r2SCAN on HSE06 geometries gives Ti on Si's site next to a vacancy of C in 4H-SiC (P63mc) (4H polytype, charge +1, spin 1/2, on the hexagonal site of C and the quasi-cubic site of Si, about Cs symmetry, nucleus: Si with 4 C at 1.89 to 1.91 Å, 3.37 Å from the atom with the most spin) a Voronoi spin population of the atom of 0.004 electrons.

HSE predicts that a Zn–Zn defect pair (ZnSi–ZnSi) in silicon (charge -1, spin 1/2, about C2h symmetry, nucleus: Si with 4 Si at 2.35 to 2.36 Å, 3.81 Å from the atom with the most spin, mean of 4 alike) (remark: probably depends on the cell's size) has a Voronoi spin population of the atom of 0.016 electrons, a s-projected spin magnetization within the atom's PAW sphere of 0.001 electrons, an integrated p spin density inside the atomic PAW sphere of 0.008 electrons and a d contribution to the site's PAW-sphere spin magnetisation of 0.001 electrons.

HSE predicts that a La dopant on a Hf site (LaHf) in monoclinic hafnium oxide (P21/c, #14) (charge +2, spin 3/2, about C1 symmetry, nucleus: La with 7 O at 2.34 to 2.42 Å, part of the defect, 4.31 Å from the atom with the most spin) (remark: a lower, rearranged state exists) has a Voronoi spin population of the atom of 0.039 electrons, a s-projected spin magnetization within the atom's PAW sphere of 0.006 electrons, an integrated p spin density inside the atomic PAW sphere of 0.027 electrons, a d contribution to the site's PAW-sphere spin magnetisation of 0.004 electrons and a Nf↑ − Nf↓ in the atom's PAW sphere of 0.006 electrons.